decomposition of adsorbed WCl$_6$ to adsorbed WCl$_5$ and adsorbed Cl on silicon-terminated tetragonal WSi$_2$(112) with 6.4 preadsorbed chlorine atoms per square nanometer, 1.24 nm² cell
functional: optB88-vdW//rev-vdW-DF2
remark: the same calculation in rev-vdW-DF2 missed its lab check on clean surfaces' barriers; the layer has a lower arrangement that the search missed; the barrier may be too high, as the path starts above the reactants' lowest state; the surface itself rearranges; the layer rearranges into a higher form than its reference, and a lower one may exist; may include a further rebuilding of the surface; any barrier to entering the layer is left out
transition-state energy referenced to the vapour-phase reactant: -0.52 eV